Calculated properties

HSE06 hybrid DFT predicts that an N vacancy with added H and F near the interface of Al2O3 on GaN(0001) (distance from interface 1 1.5 Å, within GaN, (0001) Ga-face in contact with Al<sub>2</sub>O<sub>3</sub>) (remark: one site in one model; the defect moves or rebonds away from this site; includes a wider rearrangement of the stack; its depth differs with its charge; not checked against measurements) has a binding energy (positive if bound) relative to free H and F atoms, charge +2 before and after of 6.12 eV and a binding energy (positive if bound) relative to a free H atom and a free F atom (Fermi level at mid-gap of GaN) of 6.25 eV.

binary-encounter-Bethe (BEB) theory on G0W0 levels//ωB97X-D3(BJ) predicts that gaseous BMe3(SMe2) (name: (dimethyl sulfide)trimethylboron) (remark: not checked against measurements) has an electron ionization (EI) cross-section peak energy of 68 eV.